{"formula": "gaseous Pt(C2Me2)(CO)2", "case": "name: (2-butyne)dicarbonylplatinum", "xc": "G0W0@ωB97X-D3(BJ)//ωB97X-D3(BJ)", "remark": "not checked against measurements", "binding energy of occupied level 13, counted from the highest, with levels of like energy grouped [eV]": 16.6, "binding energy of occupied level 14, counted from the highest, with levels of like energy grouped [eV]": 16.6, "binding energy of occupied level 15, counted from the highest, with levels of like energy grouped [eV]": 19.2, "binding energy of occupied level 16, counted from the highest, with levels of like energy grouped [eV]": 22.0, "binding energy of occupied level 17, counted from the highest, with levels of like energy grouped [eV]": 23.6, "binding energy of occupied level 18, counted from the highest, with levels of like energy grouped [eV]": 25.0}
{"formula": "N on O's site in amorphous Ga-Zn oxide (Ga:Zn = 2:1)", "case": "mean over sites", "xc": "HSE06 (relaxed in HSE06)", "remark": "a learned potential made the glass; not checked against measurements, and a related check on crystals missed; the RPA puts such levels lower in energy", "transition level (+/−) below E_c [eV]": 1.45}
{"formula": "the reaction Si3H8* → SiH3SiH2SiH2* + H* on Si-terminated C54-TiSi2(111) precovered with 3.7 N(CH3)2 per nm²", "case": "1.36 nm² cell", "xc": "optB88-vdW//rev-vdW-DF2", "remark": "the same calculation in rev-vdW-DF2 missed its lab check on clean surfaces' barriers; an adsorbed state may be short-lived; it may split as it lands; the surface itself rearranges; the layer rearranges into a higher form than its reference, and a lower one may exist", "activation energy from the adsorbed reactant [eV]": 1.16}
{"formula": "tetragonal (P42/nmc) Hf0.5Zr0.5O2 with La on 3.12% of the cation sites and P on 3.12% of the cation sites", "case": "stress-free, one quasi-random Hf15Zr15LaPO64 cell", "xc": "r2SCAN meta-GGA", "remark": "not checked against measurements; the tetragonal cell is distorted, and is tetragonal only on average", "orientationally averaged ε_∞": 4.81}